Calculated properties

HSE06 predicts that MgTaCu4 (space group F-43m, no. 216) (remark: doubtful: it includes the strain energy of another functional's geometry) has an E_form of 0.2 eV/atom. r2SCAN gives Au8AgSn2 (space group C2/m, no. 12) (remark: doubtful: it includes the strain energy of another functional's geometry) an E_form of 0.0 eV/atom. r2SCAN+rVV10 gives Pb2Bi2S3Po2 (space group P-3m1, no. 164) an E_form of -0.5 eV/atom. PBEsol gives VCoGe (space group P6_3mc, no. 186) an E_form of -0.4 eV/atom. PBEsol gives MnBi2O6 (space group P-31m, no. 162) (remark: not the ground state) an E_form of -1.1 eV/atom. LDA predicts that K3NaAg2SbBi (space group P1, no. 1) (remark: doubtful: it includes the strain energy of another functional's geometry) has an E_form of -0.3 eV/atom. rMS-RPBEl gives TmCd3 (space group Pm-3m, no. 221) an E_form of -0.2 eV/atom. r2SCAN predicts that ZrScZn4 (space group P6_3mc, no. 186) has an E_form of -0.3 eV/atom.